Calculated properties

crystal  case  method  remark  favored charge state with the Fermi energy at the 4H-SiC VBM [e]  stable charge state at the CBM of 4H-SiC [e]
a Si vacancy with added H near the interface of SiO2 on the polar faces of 4H-SiC  0.7 Å into the 4H-SiC from interface 1, the Si face, (0001), of 4H-SiC against SiO2  HSE06 hybrid DFT  one site in one model; shallow levels aren't counted; the passivant doesn't stay bonded at the defect; the defect moves or rebonds away from this site; includes a wider rearrangement of the stack; its depth differs with its charge; a broken-symmetry spin state  3  -3